Computed values

Task: estimate the HISS result for Zn on Al's site near the interface of amorphous Al2O3 on amorphous In3GaZn2O8 (1.3 Å into the amorphous Al2O3 from interface 1, at a site bonded to 4 O) (remark: one site in one model; includes a wider rearrangement of the stack; involves a charge at which the stack's own anions bond to each other; the same calculation in HSE06 missed its lab check).
Answer: thermodynamic transition level ε(+1/-1) relative to the valence band maximum of amorphous In₃GaZn₂O₈ 1.69 eV

Q: What does RPBE on rescaled r2SCAN geometries give for (001) cleavage with Hf replacing Mo atoms at the fracture plane in MoSi₂ (I4/mmm, No. 139) (C11b structure, 2.44 Hf per nm² or 1 per 4 primitive cells of the plane, charge-neutral cell, cleaved between atomic planes 1.33 Å apart, Si-terminated on both sides) (remark: not checked against measurements)?
A: The change in rigid work of separation per Hf atom relative to the pure crystal is -0.64 eV, the critical stress σ_c for rigid cleavage, estimated at the r²SCAN peak-stress opening is 30.7 GPa and the peak traction change Δσ_max/σ_max,0 relative to the pure crystal (estimated at the r²SCAN peak opening) is -4.7 %.

Task: estimate the HSE06 (relaxed in HSE06) result for oxygen vacancy in amorphous InGaZnO₄ (cooling rate 270 K/ps) (168-atom supercell, sample 8) (remark: a learned potential made the glass; not checked against measurements; the RPA puts such levels lower in energy).
Answer: E_c − E(+2/0), lowest-energy site for each charge state 0.06 eV

Task: estimate the r2SCAN+rVV10//rev-vdW-DF2 result for cleavage of AlI₄* into AlI₃* + I* on a D0₂₃ ZrAl₃(110) slab terminated by Al (remark: this method puts whole depositions too far uphill).
Answer: ΔE_r (each adsorbed species calculated separately) -1.34 eV

Q: What does r2SCAN+rVV10//rev-vdW-DF2 give for the reaction Si3H8* → SiH3SiH2* + SiH3* on Si-terminated IrSi(011) (axes b < a < c) precovered with 2.5 CH2CHCH2 per nm² (1.57 nm² surface supercell) (remark: not checked against measurements; it may split as it lands)?
A: The ΔE_r (each adsorbed species calculated separately) is -3.34 eV.

Task: estimate the HISS result for Si on Hf's site near the interface of Hf0.5Zr0.5O2/SiO2 on Si(001) (0.8 Å into the amorphous SiO2 from interface 2, the first interface of SiO2 with Hf0.5Zr0.5O2, at a site bonded to 5 O) (remark: one site in one model; one charge is only metastable; includes a wider rearrangement of the stack; not converged with the cell's size; the same calculation in HSE06 missed its lab check).
Answer: E(0/-1) − E_V, with E_V of Si 2.72 eV and E(0/-2) − E_V, with E_V of Si 1.90 eV

Task: estimate the LAK ΔSCF on r2SCAN geometries result for an O atom (bonded to 2 Hf at 1.97 to 2.04 Å and 1 La at 2.41 Å; bonded to the added La; 2.7 Å into the monoclinic HfO2(001) from the electrode's outer plane) at La on Ti's site (0.5 Å outside the electrode's outer plane) in a stack of metal-insulator-metal stack (monoclinic HfO₂(001), Ti₃AlC(001) electrodes) (remark: atoms' shifts narrowly missed their lab check; one small model of the interface; atoms move off their sites; the stack's own moments are left out; the shift's zero is unsure by a few tenths of an eV).
Answer: O 1s core-level shift relative to the mean binding energy 3 to 5.5 Å from the metal in defect-free monoclinic HfO₂(001) -1.01 eV

Task: estimate the ωB97X-D3(BJ) result for gaseous B(iPr)3⁺ (doublet, cation of: triisopropylborane).
Answer: zero-point energy E_ZP 7.734 eV